Computed values

We ran r2SCAN+SOC on Ba2PtCu [R3m] (-0.75% biaxial strain in the (0001) plane) and found that its density of states within about 0.2 eV of the Fermi energy is 0.866 states/eV per atom, its mean Fermi speed is 3.168 10⁵ m/s, its E(ε) − E(0) is 1.067 meV atom⁻¹ and its avg. in-plane stress (+ = tension) is -0.572 GPa.
We ran HSE06 on Ni$_{2}$PtGe$_{4}$ [R-3m, No. 166] (under biaxial strain of +2.4% in the (0001) plane) and found that its density of states within about 0.2 eV of the Fermi energy is 0.265 states/eV per atom, its E(ε) − E(0) is 15.02 meV atom⁻¹ and its avg. in-plane stress (+ = tension) is 6.324 GPa.
We ran LDA on GaNi$_{2}$Ti [P4/mmm, No. 123] and found that its density of states within about 0.2 eV of the Fermi energy is 0.820 states/eV per atom and its mean Fermi speed is 2.631 10⁵ m/s.
When Mg$_{2}$B$_{3}$ [C2/m, No. 12] (using the Mg$_{2}$C$_{3}$ cell parameters) is calculated with LDA (remark: doubtful: a control may not isolate what it is meant to, or may not be quite as described), the density of states within about 0.2 eV of the Fermi energy is 0.225 states/eV per atom.
We ran PBEsol on EuCo4P3 [P4/mmm] and found that its density of states within about 0.2 eV of the Fermi energy is 0.597 states/eV per atom, its spin polarisation near the Fermi level is 23.34 %, its G$_{H}$ is 81.94 GPa, its Hill-averaged Young's modulus is 203.6 GPa, its elastic tensor component C$_{11}$ is 302.8 GPa and its elastic tensor component C$_{12}$ is 113.5 GPa.
When Ir$_{4}$B [R-3m, No. 166] is calculated with PBEsol, the density of states within about 0.2 eV of the Fermi energy is 0.900 states/eV per atom.
When IrCoRhV [Pmmm, No. 47] is calculated with LDA, the density of states within about 0.2 eV of the Fermi energy is 0.627 states/eV per atom and the mean Fermi speed is 4.155 10⁵ m/s.
When Pd5GeP [P4/mmm] (on the lattice of Pd5SnP) is calculated with r2SCAN, the density of states within about 0.2 eV of the Fermi energy is 0.461 states/eV per atom, the G$_{H}$ is 37.08 GPa, the Hill-averaged Young's modulus is 101.9 GPa, the elastic tensor component C$_{11}$ is 181.3 GPa, the elastic tensor component C$_{12}$ is 138.3 GPa and the elastic tensor component C$_{13}$ is 98.63 GPa.
When Rh$_{8}$RuOs [P2/m, No. 10] (under biaxial strain of -2% in the (100) plane) is calculated with HSE06 (remark: doubtful: the average over energy may be far from the value at the Fermi level itself, and can even change the other way), the density of states within about 0.2 eV of the Fermi energy is 0.816 states/eV per atom.
When Si$_{2}$Ge [P6$_{3}$/mmc, No. 194] is calculated with PBEsol, the density of states within about 0.2 eV of the Fermi energy is 0.455 states/eV per atom.
When ordered Zr$_{0.5}$Ti$_{0.5}$Se$_{2}$ [P2/m, No. 10] (uniaxial strain ε = -3% along [010]) is calculated with rVV10, the density of states within about 0.2 eV of the Fermi energy is 0.217 states/eV per atom, the E(ε) − E(0) is 6.884 meV atom⁻¹ and the uniaxial normal stress (compression negative) is -2.965 GPa.
When Li3Sn [Fm-3m] is calculated with r2SCAN, the density of states within about 0.2 eV of the Fermi energy is 0.313 states/eV per atom and the mean Fermi speed is 8.458 10⁵ m/s.
When ordered YPt$_{2}$In$_{0.5}$Ga$_{0.5}$ [P-3m1, No. 164] is calculated with SCAN, the density of states within about 0.2 eV of the Fermi energy is 0.508 states/eV per atom.
We ran rev-vdW-DF2 on CuGaTe2 [Pm] (+1.6% biaxial strain in the (001) plane) and found that its density of states within about 0.2 eV of the Fermi energy is 0.066 states/eV per atom, its E(ε) − E(0) is 2.640 meV atom⁻¹ and its avg. in-plane stress (+ = tension) is 1.031 GPa.
When MnNi$_{3}$Lu$_{2}$Ge$_{4}$ [P-4m2, No. 115] is calculated with r2SCAN, the density of states within about 0.2 eV of the Fermi energy is 0.439 states/eV per atom, the spin polarisation near the Fermi level is 7.32 % and the maximum spin magnetic moment on a single atom is 3.499 μ_B.
When Ni2GeSi [Pmc21] (+1.6% uniaxial strain along [100], other dimensions held) is calculated with optB88-vdW (remark: doubtful: the k-mesh, or the interpolation on it, may be too coarse), the density of states within about 0.2 eV of the Fermi energy is 0.294 states/eV per atom.